First-principles data

According to r²SCAN, Ta2Ca2O7 [Cmcm] has a spin-orbit-corrected cohesive energy E_coh of 6.84 eV/atom.
According to r²SCAN, MgTa2P6O21 [P2_1/c] has a spin-orbit-corrected cohesive energy E_coh of 5.84 eV/atom.
At the r²SCAN level, IrMg2Na3O6 [C2/m] shows a spin-orbit-corrected cohesive energy E_coh of 4.48 eV/atom.
According to r²SCAN, Pt4NiLa2Si3 [P-4m2] has a spin-orbit-corrected cohesive energy E_coh of 5.72 eV/atom.
At the r²SCAN level, HfNaKS3 [C2/m] shows a spin-orbit-corrected cohesive energy E_coh of 4.51 eV/atom.
At the r²SCAN level, HfCuLi2O4 [I-4m2] shows a spin-orbit-corrected cohesive energy E_coh of 5.44 eV/atom.
According to r2SCAN+rVV10, KNa2HfCl8 [P2/m] has a spin-orbit-corrected cohesive energy E_coh of 3.63 eV/atom.
According to r2SCAN+rVV10, C14H10N2O4W [C2/c] has a spin-orbit-corrected cohesive energy E_coh of 5.39 eV/atom.
At the r2SCAN+rVV10 level, Rb2HfS3 [Cmcm] shows a spin-orbit-corrected cohesive energy E_coh of 4.59 eV/atom.
At the r²SCAN level, IrLi3O4 [C2/m] shows a spin-orbit-corrected cohesive energy E_coh of 4.48 eV/atom.
According to r²SCAN, HfMgY2O6 [P2_1/c] has a spin-orbit-corrected cohesive energy E_coh of 6.95 eV/atom.
According to r²SCAN, Pt3Mg2O8 [C2/m] has a spin-orbit-corrected cohesive energy E_coh of 4.56 eV/atom.
According to r²SCAN, Y2MgPtO6 [R3] has a spin-orbit-corrected cohesive energy E_coh of 5.93 eV/atom.
At the r²SCAN level, IrLaF6 [P-31c] shows a spin-orbit-corrected cohesive energy E_coh of 4.89 eV/atom.
At the r²SCAN level, orthorhombic Ta2CuO6 shows a spin-orbit-corrected cohesive energy E_coh of 6.56 eV/atom.
According to r²SCAN, Cu4Hf7S16 [R3m] has a spin-orbit-corrected cohesive energy E_coh of 5.34 eV/atom.